{"formula": "bare W(110)", "case": "FC6H4NH2 adsorbed, 1.13 nm² cell", "xc": "transition-state theory on optB88-vdW//r²SCAN+rVV10", "remark": "not checked against measurements", "Arrhenius E_des for intact molecular desorption at 250 °C [eV]": 2.79, "base-10 logarithm of the rate constant for desorption of the intact molecule in s⁻¹ at 150 °C": -13.7, "base-10 logarithm of the rate constant for desorption of the intact molecule in s⁻¹ at 250 °C": -7.3, "base-10 logarithm of the rate constant for desorption of the intact molecule in s⁻¹ at 350 °C": -3.0, "base-10 logarithm of the rate constant for desorption of the intact molecule in s⁻¹ at 450 °C": 0.1}
{"formula": "clean (0001) surface of ruthenium", "case": "RuO4 adsorbed, 1.01 nm² supercell", "xc": "transition-state theory on rev-vdW-DF2//r²SCAN+rVV10", "remark": "this method missed its lab check on desorption; a lower, reacted state exists", "Arrhenius E_des for intact molecular desorption at 250 °C [eV]": 4.02, "base-10 logarithm of the rate constant for desorption of the intact molecule in s⁻¹ at 150 °C": -31.1, "base-10 logarithm of the rate constant for desorption of the intact molecule in s⁻¹ at 250 °C": -21.9, "base-10 logarithm of the rate constant for desorption of the intact molecule in s⁻¹ at 350 °C": -15.7, "base-10 logarithm of the rate constant for desorption of the intact molecule in s⁻¹ at 450 °C": -11.3}
{"formula": "amorphous SiO2 film surface with an areal OH density of 4.1/nm²", "case": "tetrakis(dimethylamido)zirconium adsorbed on a full inhibitor layer of bis(dimethylamino)dimethylsilane (bound by SiMe2(NMe2)2 + H* → SiC4H12N* + C2H7N; 2.1 per nm²), less one molecule per cell,, 1.45 nm² supercell", "xc": "transition-state theory on ωB97M-V//r²SCAN+rVV10", "remark": "not checked against measurements; one patch of a glass that a learned potential made; the reference layer relaxed to a lower form; the slab has a lower form; with estimated vibrations", "Arrhenius E_des for intact molecular desorption at 250 °C [eV]": 0.78, "base-10 logarithm of the rate constant for desorption of the intact molecule in s⁻¹ at 150 °C": 9.6, "base-10 logarithm of the rate constant for desorption of the intact molecule in s⁻¹ at 250 °C": 11.4, "base-10 logarithm of the rate constant for desorption of the intact molecule in s⁻¹ at 350 °C": 12.6}
{"formula": "amorphous TiO2 film surface with an areal OH density of 4.1/nm²", "case": "H2O adsorbed on a full inhibitor layer of bis(dimethylamino)dimethylsilane (bound by SiMe2(NMe2)2 + H* → SiC4H12N* + C2H7N; 2.0 per nm²), 1.46 nm² supercell", "xc": "transition-state theory on r²SCAN+rVV10", "remark": "this method missed its lab check on layers' densities and losses; one patch of a glass that a learned potential made", "Arrhenius E_des for intact molecular desorption at 250 °C [eV]": 0.70, "log10(ν_des / s⁻¹) for desorption of the intact molecule at 250 °C": 16.7, "base-10 logarithm of the rate constant for desorption of the intact molecule in s⁻¹ at 150 °C": 8.4, "base-10 logarithm of the rate constant for desorption of the intact molecule in s⁻¹ at 250 °C": 10.0, "base-10 logarithm of the rate constant for desorption of the intact molecule in s⁻¹ at 350 °C": 11.1, "base-10 logarithm of the rate constant for desorption of the intact molecule in s⁻¹ at 450 °C": 11.9}
{"formula": "amorphous Al2O3 with 7.2 OH per nm²", "case": "methanesulfonic acid adsorbed, 1.11 nm² cell", "xc": "transition-state theory on optB88-vdW//r²SCAN+rVV10", "remark": "not checked against measurements; one patch of a glass that a learned potential made; the slab has a lower form", "Arrhenius E_des for intact molecular desorption at 250 °C [eV]": 1.40, "base-10 logarithm of the rate constant for desorption of the intact molecule in s⁻¹ at 150 °C": 1.9, "base-10 logarithm of the rate constant for desorption of the intact molecule in s⁻¹ at 250 °C": 5.1, "base-10 logarithm of the rate constant for desorption of the intact molecule in s⁻¹ at 350 °C": 7.2, "base-10 logarithm of the rate constant for desorption of the intact molecule in s⁻¹ at 450 °C": 8.7}
{"formula": "bare Mo(110)", "case": "1-hexyne adsorbed, 1.12 nm² cell", "xc": "transition-state theory on r²SCAN+rVV10", "Arrhenius E_des for intact molecular desorption at 250 °C [eV]": 4.64, "log10(ν_des / s⁻¹) for desorption of the intact molecule at 250 °C": 19.2, "base-10 logarithm of the rate constant for desorption of the intact molecule in s⁻¹ at 150 °C": -36.0, "base-10 logarithm of the rate constant for desorption of the intact molecule in s⁻¹ at 250 °C": -25.5, "base-10 logarithm of the rate constant for desorption of the intact molecule in s⁻¹ at 350 °C": -18.3, "base-10 logarithm of the rate constant for desorption of the intact molecule in s⁻¹ at 450 °C": -13.2}
{"formula": "OH-terminated a-WO3 (4.1 OH/nm²) as a model for tungsten native oxide", "case": "bis(2,4-dimethylpentadienyl)ruthenium adsorbed, 1.46 nm² supercell", "xc": "transition-state theory on r²SCAN+rVV10", "remark": "not checked against measurements; one patch of a glass that a learned potential made", "Arrhenius E_des for intact molecular desorption at 250 °C [eV]": 1.07, "log10(ν_des / s⁻¹) for desorption of the intact molecule at 250 °C": 17.9, "base-10 logarithm of the rate constant for desorption of the intact molecule in s⁻¹ at 150 °C": 5.2, "base-10 logarithm of the rate constant for desorption of the intact molecule in s⁻¹ at 250 °C": 7.6, "base-10 logarithm of the rate constant for desorption of the intact molecule in s⁻¹ at 350 °C": 9.3, "base-10 logarithm of the rate constant for desorption of the intact molecule in s⁻¹ at 450 °C": 10.4}
{"formula": "amorphous HfO2 at 6.7 OH per nm² with surface O-MoO2Cl* formed via O-H* + MoO2Cl2 → O-MoO2Cl* + HCl", "case": "H2 adsorbed, 1.19 nm² supercell", "xc": "transition-state theory on r²SCAN+rVV10", "remark": "not checked against measurements; one patch of a glass that a learned potential made", "Arrhenius E_des for intact molecular desorption at 250 °C [eV]": 0.01, "log10(ν_des / s⁻¹) for desorption of the intact molecule at 250 °C": 12.8, "base-10 logarithm of the rate constant for desorption of the intact molecule in s⁻¹ at 150 °C": 12.6, "base-10 logarithm of the rate constant for desorption of the intact molecule in s⁻¹ at 250 °C": 12.6, "base-10 logarithm of the rate constant for desorption of the intact molecule in s⁻¹ at 350 °C": 12.6, "base-10 logarithm of the rate constant for desorption of the intact molecule in s⁻¹ at 450 °C": 12.6}
{"formula": "bare (100) face of TiN", "case": "(2,4-dimethylpentadienyl)(ethylcyclopentadienyl)ruthenium adsorbed on a full inhibitor layer of trimethoxy(propyl)silane (bound by Si(nPr)(OMe)3 → SiC5H13O2* + CH3O*; 1.7 per nm²), less one molecule per cell,, 1.78 nm² supercell", "xc": "transition-state theory on optB88-vdW//r²SCAN+rVV10", "remark": "not checked against measurements; its electronic state is in doubt; with estimated vibrations", "Arrhenius E_des for intact molecular desorption at 250 °C [eV]": 1.08, "base-10 logarithm of the rate constant for desorption of the intact molecule in s⁻¹ at 150 °C": 6.1, "base-10 logarithm of the rate constant for desorption of the intact molecule in s⁻¹ at 250 °C": 8.5, "base-10 logarithm of the rate constant for desorption of the intact molecule in s⁻¹ at 350 °C": 10.2}
{"formula": "a-MoO3 with 4.1 OH/nm² (Mo native oxide model)", "case": "MoO2Cl2 adsorbed on a full inhibitor layer of aniline (bound by aniline + OH* → C6H6N* + H2O; 2.7 per nm²), 1.46 nm² supercell", "xc": "transition-state theory on HSE06-D3(BJ)//r²SCAN+rVV10", "remark": "not checked against measurements; one patch of a glass that a learned potential made; with estimated vibrations", "Arrhenius E_des for intact molecular desorption at 400 °C [eV]": 0.78, "base-10 logarithm of the rate constant for desorption of the intact molecule in s⁻¹ at 250 °C": 10.5, "base-10 logarithm of the rate constant for desorption of the intact molecule in s⁻¹ at 400 °C": 12.2}
{"formula": "amorphous Si3N4 with 4.3 NH2 and 4.3 NH per nm²", "case": "MoO2Br2 adsorbed on a full inhibitor layer of acetic acid (bound by AcOH + NH2* → C2H3O2* + NH3; 4.3 per nm²), 1.16 nm² cell", "xc": "transition-state theory on HSE06-D3(BJ)//r²SCAN+rVV10", "remark": "not checked against measurements; one patch of a glass that a learned potential made; the slab has a lower form; with estimated vibrations", "Arrhenius E_des for intact molecular desorption at 400 °C [eV]": 1.15, "base-10 logarithm of the rate constant for desorption of the intact molecule in s⁻¹ at 250 °C": 6.6, "base-10 logarithm of the rate constant for desorption of the intact molecule in s⁻¹ at 400 °C": 9.1, "base-10 logarithm of the rate constant for desorption of the intact molecule in s⁻¹ at 550 °C": 10.6}
{"formula": "bare C54-TiSi2(001)", "case": "tricarbonyl(trimethylenemethane)ruthenium adsorbed on a full inhibitor layer of butylphosphonic acid (bound by BuPO3H2 → PC4H10O3* + H*; 3.8 per nm²), 1.57 nm² cell", "xc": "transition-state theory on rev-vdW-DF2//r²SCAN+rVV10", "remark": "not checked against measurements; the slab has a lower form; with estimated vibrations", "Arrhenius E_des for intact molecular desorption at 250 °C [eV]": 0.51, "base-10 logarithm of the rate constant for desorption of the intact molecule in s⁻¹ at 150 °C": 11.5, "base-10 logarithm of the rate constant for desorption of the intact molecule in s⁻¹ at 250 °C": 12.7}